DFT results

| Compound | Case | Theory | Remark | Initial-state contribution to the O 1s binding energy shift from the average over O atoms in the defect-free film [eV] | O 1s binding energy shift without final-state effects, relative to the same atom in the absence of the defect [eV] |
|---|---|---|---|---|---|
| a-InGaZnO4 | O atom (bonded to 1 In, 1 Ga and 1 Zn; 3.74 Å from the defect) at an O vacancy holding one H (charge -1; as H on metal; the missing O was bonded to 2 In and 1 Ga; nearest metals Ga at 2.1 Å, Ga at 2.3 Å, In at 2.6 Å, In at 2.8 Å and In at 3.5 Å) | DFT-r2SCAN | not checked against measurements; a learned potential made the glass; it may ionize in a larger cell; metals trap two of the electrons, and in HSE06 such forms are almost never as stable as charge +1; without the cell's charged background, about 0.2 eV higher per unit of positive charge; with the core hole its sign may differ | -0.39 | 0.10 |